Calculated properties

Task: estimate the GW (G0W0@HSE06) result for GaHg<sub>2</sub>CuS<sub>4</sub> (I-4) (start: HSE06).
Answer: computed energy gap 0.95 eV

Q: What does r2SCAN0 give for Ga<sub>4</sub>Ba<sub>3</sub>O<sub>9</sub> (P-1)?
A: The computed energy gap is 5.79 eV.

Q: What does DD-RSH-CAM with spin-orbit coupling give for Ta<sub>2</sub>NaRbO<sub>6</sub> (Fm-3m)?
A: The computed energy gap is 4.50 eV.

Task: estimate the HSE06 result for CuGeAsS (R3m).
Answer: computed energy gap 0.34 eV

Q: What does DD-r2SCANH with spin-orbit coupling give for ZnGaAsS (R3m)?
A: The computed energy gap is 2.12 eV.

Task: estimate the r2SCAN+U result for Mn7(PO4)6 (P-1).
Answer: computed energy gap 0.54 eV

Task: estimate the r2SCAN result for SnZrSe<sub>4</sub> (Imm2).
Answer: computed energy gap 0.78 eV

Q: What does HSE06 give for Ca<sub>2</sub>GeO<sub>4</sub> (calcium orthogermanate) (Imma)?
A: The computed energy gap is 4.91 eV.

Task: estimate the HSE06 result for chalcopyrite BeSiAs<sub>2</sub>.
Answer: computed energy gap 1.65 eV

Task: estimate the HSE06 result for Cd2ZrO4 (P4322).
Answer: computed energy gap 3.38 eV

Q: What does HSE06 give for TiYSbO<sub>6</sub> (P312)?
A: The computed energy gap is 4.64 eV.

Q: What does HSE06 give for WLaBO<sub>6</sub> (P2<sub>1</sub>)?
A: The computed energy gap is 5.49 eV.

Task: estimate the r2SCAN result for B20 CoSi (P213).
Answer: computed energy gap 0.00 eV

Task: estimate the HSE06 result for Th<sub>2</sub>BaS<sub>5</sub> (P2<sub>1</sub>/c).
Answer: computed energy gap 2.58 eV

Q: What does DD-RSH-CAM with spin-orbit coupling give for Cd<sub>2</sub>GeTe<sub>4</sub> (I-4)?
A: The computed energy gap is 1.16 eV.

Task: estimate the HSE06 result for Cu2ZnSiTeSe3 (P1).
Answer: computed energy gap 1.79 eV

Task: estimate the GW (G0W0@r2SCAN) result for HfTeO<sub>5</sub> (C2/c) (start: r²SCAN).
Answer: computed energy gap 4.64 eV

Q: What does HSE06 give for inverse spinel Zn2SnO4 (Imma)?
A: The computed energy gap is 2.84 eV.

Q: What does r2SCAN give for ZnZr<sub>2</sub>N (P6<sub>3</sub>/mmc)?
A: The computed energy gap is 0.00 eV.

Task: estimate the HSE06 result for MgCu<sub>2</sub>GeTe<sub>4</sub> (I-42m).
Answer: computed energy gap 0.87 eV

Task: estimate the r2SCANh result for half-Heusler RhScTe.
Answer: computed energy gap 1.23 eV

Q: What does HSEsol give for Ba3WO6 (Fm-3m)?
A: The computed energy gap is 4.10 eV.

Task: estimate the G0W0@HSE06 with spin-orbit coupling result for Cs<sub>7</sub>O<sub>2</sub>I<sub>3</sub> (Cmmm) (start: HSE06).
Answer: computed energy gap 2.92 eV

Task: estimate the HSE06 result for Hg2Cd2ZnTe5 (C2).
Answer: computed energy gap 1.00 eV